Computed values

When absorbed moisture (a single H2O, molecular or as two -OH groups) in amorphous indium-gallium-zinc oxide with a metal atom ratio of 1:1:4 (Fermi level at the conduction band minimum, against water vapour) is calculated with HISS (remark: a learned potential made the glass; not checked against measurements, and a related check on crystals missed; without dispersion), the standard deviation over sites beside voids of the formation energy, charge 0, intact molecule is 0.50 eV.